DFT results

At the MS-PBEl level, a neutral O vacancy (site 2 of 3) in SrPbSn2O6 in Imm2 (30-atom cell) shows a computed widest band gap in the vicinity of the Fermi level of 1.163 eV and a computed E_LUMO − E_HOMO of 1.163 eV.
At the HSE06 level, a Sn substitutional on Ga (site 6 of 7) in ordered In₀.₁₂₅Ga₀.₈₇₅P₀.₁₂₅Sb₀.₈₇₅ in Cm, No. 8 (1 in every 14 substituted) shows a computed widest band gap in the vicinity of the Fermi level of 0.480 eV and a computed E_LUMO − E_HOMO of 0.000 eV.